At the RPBE + harmonic transition-state theory on rescaled rev-vdW-DF2 geometries and vibrations level, outward diffusion of O at the Si-terminated tetragonal WSi2(112) surface (1.2 O atoms/nm², from its most stable site up to 2.15 Å deep to that on the surface) (remark: not checked against measurements; a host atom moved far off its site; almost no barrier, so only a formal rate) shows a log₁₀(k/s⁻¹) at 200 °C of 12.9, a log₁₀(k/s⁻¹) at 300 °C of 12.9 and a log₁₀(k/s⁻¹) at 400 °C of 12.9. According to ωB97X-D3(BJ), the formation of WO(SiH2Cl)Cl3 from WOCl4 and SiH2 via gas-phase insertion has a r(W–Cl) of the reacting bond in the first reactant of 2.28 Å, a Mayer bond order (MBO) of the reactive W–Cl bond in the first reactant of 1.10 and a Hirshfeld charge of W in the first reactant of 0.69 e. According to transition-state theory on optB88-vdW//r2SCAN+rVV10, the reaction [CH3O]* + Hf(NMe2)4 → NMe2* + [CH3O]Hf(NMe2)3 (Hf(NMe2)4 = tetrakis(dimethylamido)hafnium) at a full inhibitor layer of trimethoxy(propyl)silane (bound by Si(nPr)(OMe)3 → SiC5H13O2* + CH3O*; 1.7 per nm²) on bare TiN(100) surface (lateral cell area 1.78 nm², under 10 Pa of gas) (remark: not checked against measurements; other bonds change too; the separated products may be too high; with estimated vibrations) has a kB T² d ln k_des/dT for the gaseous product at 250 °C of 1.32 eV and a log10 of the desorption rate constant of the gaseous product in s⁻¹ at 250 °C of 9.9. According to HSE06 (partly with r2SCAN force constants) + T-matrix and Boltzmann transport, a substitutional Mg impurity at the Al site (Mg_Al) in AlAs (aluminium arsenide) (q = -1, no scattering by free electrons or holes) (remark: the same calculation in r2SCAN missed its lab check on dopants that give free carriers; the defect's scattering is probably a little low) has a lattice heat conductivity for 1 × 10¹⁷ defects per cubic centimetre at 300 K of 100 W/m·K, a 300 K lattice thermal conductivity at a defect density of 1E18 cm-3 of 98.7 W/m·K, a κ_lat(300 K) at a defect concentration of 1×10¹⁹ cm⁻³ of 88.7 W/m·K, a lattice contribution to the thermal conductivity at 300 K with 1 × 10²⁰ defects per cm³ of 54.6 W/m·K and a κph (T = 300 K, n_def = 1 × 10²¹ cm⁻³) of 22.5 W/m·K.